DFT results

* pristine hexagonal La₂O₃(0001), C atom (bonded to 3 H and C; one of 2 alike) of intact adsorbed acetylacetone (enol), coverage 0.83 per nm²: r2SCAN+rVV10 (remark: at best metastable, as a reacted form is lower) C–H bond length 1.09 Å, C–C bond length 1.52 Å, z coordinate relative to the highest non-hydrogen atom of the slab without adsorbate 2.7 Å
* Si(100)-(2×1), with one H on each dimer atom, band of the symmetric C-H stretch of CH2 bonded to two C (one mode per cell) at the reacting site after the step Si-H* + Ru(EtCp)(dmpd) → Si-Ru(EtCp)* + Hdmpd (dmpd = 2,4-dimethylpentadienyl), 1.2 nm² cell: GGA-PBEsol (remark: not checked against measurements; the product may have lower forms; rough, from few k-points) in-plane IR intensity per cell (x + y) 5.3 km/mol
* In₂O₃ in the amorphous state, In atom (bonded to 5 O at 2.08 to 2.14 Å), defect-free, quenched sample 7: LAK on r2SCAN geometries (remark: such values missed their lab check, which had only other elements; a learned potential made the glass) ¹¹⁵In NQCC (C_Q) 215 MHz
* HF-modified a-InGaZnO₄ (7.7 HF per nm² added to the bare surface), recoil ejection of H2O from the surface, kick along the outward normal to the group H2O as a whole, which has 1 O-Zn bond to the surface and whose O lies 0.65 Å below the highest atom, 1.16 nm² cell at 0 K: r2SCAN molecular dynamics (remark: not checked against measurements; may be off, as the trajectory didn't conserve energy well; a learned potential made the glass) estimated outward kinetic energy of the ejected H₂O after a recoil of 1.765 eV 0.09 eV